1. (100)-oriented monoclinic Re2SiGe surface (space group #4), 4.9 Å thick film: PBEsol (remark: doubtful: it includes the strain energy of another functional's geometry) surface energy 1.89 J/m²
2. (10-10)-oriented trigonal Hf2ZrC3 surface (space group #164), 8.5 Å thick film: r2SCAN+rVV10 (remark: doubtful: it includes the strain energy of another functional's geometry) surface energy 4.53 J/m²
3. (010)-oriented monoclinic GeSi3C surface (space group #8), 3.5 Å thick film: PBE (remark: doubtful: it includes the strain energy of another functional's geometry) surface energy 0.94 J/m²
4. (001)-oriented monoclinic CoPt surface (space group #10), 19.4 Å thick film: r2SCAN (remark: doubtful: it includes the strain energy of another functional's geometry) surface energy 1.79 J/m²